DFT results

## Cl/O/Ru(0001) coadsorption system (7.9 Cl/nm² added to 1/4 ML of hcp-site O in a 2×2 pattern), reaction 1/2 Cl2(g) → Cl(surface), 1.01 nm² slab cell
RPBE//r2SCAN+rVV10 results
remark: r2SCAN+rVV10 missed its lab check
mean reaction energy (from zero up to this coverage): -1.25 eV
mean reaction energy (from 4.0 per nm² up to this coverage): -0.95 eV

## a-InGaZnO4 model prepared by cooling at 3 K/ps, O atom (bonded to 2 In and 2 Zn; 2.17 Å from the defect) at interstitial H (charge -1; as H on metal; nearest metals In at 1.8 Å, Zn at 1.9 Å, Zn at 2.1 Å, Zn at 2.3 Å and In at 3.2 Å)
LAK on r2SCAN geometries results
remark: such values missed their lab check; a learned potential made the glass; usually not the lowest form at this charge; includes a lasting rearrangement of the glass
quadrupole coupling C_Q of ¹⁷O: 3.01 MHz

## ordered Hf0.5Zr0.5O2 (space group #7), Cu-for-Hf substitution, spin magnetic moments of 3 and 4 μB in charge states +2 and +1, respectively, metastable in charge state +1
HISS results
remark: the same atoms are lower as another defect; one charge is never the lowest (negative U); this method missed its lab check
transition level above valence band (+2/+1): 1.18 eV
transition level below conduction band (+2/+1): 5.32 eV

## monoclinic arsenic triselenide, In-for-As substitution, Wyckoff position 4e, coordinated by 3 Se at 2.42 Å on average
DD-RSH-CAM results
distance from the In atom to its nearest neighbour, Se (charge 0): 2.56 Å
displacement of the In atom from the lattice site (charge 0): 0.40 Å
distance from the In atom to its nearest neighbour, Se (charge -1): 2.65 Å
displacement of the In atom from the lattice site (charge -1): 0.11 Å
distance from the In atom to its nearest neighbour, Se (charge -2): 2.79 Å
displacement of the In atom from the lattice site (charge -2): 0.49 Å

## P21/c monoclinic ZrO2 with 3.12% Gd and 3.12% Ga cation-site substitution and 1.56% compensating O-site vacancies, relaxed lattice parameters and positions (zero stress), one Zr30GdGaO63 SQS, no configurational averaging
HSE06 on r2SCAN+rVV10 geometries results
remark: not checked against measurements
energy relative to the polar Pca21 phase: -54.5 meV per formula unit

## amorphous Ga-Zn-O with Ga:Zn = 1:5, Ga atom (bonded to 4 O; 3.06 Å from the defect) at an O vacancy holding one H (charge -1; as H on metal; the missing O was bonded to 4 Zn; nearest metals Zn at 1.7 Å, Zn at 2.1 Å, Zn at 2.2 Å, Zn at 2.7 Å and Ga at 3.1 Å)
HSE06 on r2SCAN geometries results
remark: such values missed their lab check; a learned potential made the glass; it may ionize in a larger cell; metals trap two of the electrons, and in HSE06 such forms are almost never as stable as charge +1
quadrupole coupling C_Q of ⁷¹Ga: -19.4 MHz

## otherwise clean 2×1-reconstructed Si(001) under an in-plane strain of +1.5%, reaction SiH2* → SiH* + H* (decomposition of an adsorbed fragment; the group's H moves to a surface Si atom that is bonded to its site) bridging neighbouring atoms of two dimers in one row (Si and Si), in-plane supercell area 2.44 nm²
r2SCAN+rVV10 results
remark: this method missed its lab check on barriers; a bare dimer is flat rather than buckled in some state; a state with two lone dangling bonds may have a lower, spin-polarized form; on this stretched face a flat dimer may be lower
activation barrier: 0.95 eV
reverse barrier: 0.84 eV

## interstitial C near the SiO2/4H-SiC interfaces on both polar faces, 1.0 Å into the amorphous SiO2 from interface 1, the Si face, (0001), of 4H-SiC against SiO2, bonded to 1 H + 1 O + 1 Si at charge +2, bonded to 1 O + 3 Si at charge -2
HISS results
remark: one site in one model; includes a wider rearrangement of the stack; the defect moves or rebonds away from this site; the same calculation in HSE06 missed its lab check
effective correlation energy U (charge 0): 4.45 eV
effective correlation energy U (charge -1): -0.30 eV